Simulation summary

γ-P₃N₅, at T = 300 K / DFT (r2SCAN) / lattice thermal conductivity κ_L in the a direction 190 W m⁻¹ K⁻¹ / κ_L,b 44 W m⁻¹ K⁻¹ / κ_lat (c axis) 31 W m⁻¹ K⁻¹
MoO₃ [Pna2₁, orthorhombic], at T = 300 K / DFT (r2SCAN) / lattice thermal conductivity κ_L 4.9 W m⁻¹ K⁻¹ / κ_lat without phonon-isotope scattering 5.0 W m⁻¹ K⁻¹ / κ_L at 100 nm grain size 4.3 W m⁻¹ K⁻¹ / lattice heat diffusivity 2.2 mm²/s / C_V 2.22 MJ/(m³ K) / anharmonic phonon line width in % of frequency (heat-capacity-weighted average) 2.3